Computed values

formula & space group & theory & remark & energy of mixing ΔE$_{mix}$ (reference states: Fe$_{4}$CoPd$_{2}$Ni and Mn$_{4}$CoPd$_{2}$Ni, both in space group I4/mmm) [meV/atom] \\
\hline
Mn2Fe2CoPd2Ni & Fmmm & DFT-r2SCAN & doubtful: it includes the strain energy of another functional's geometry & 77.72 \\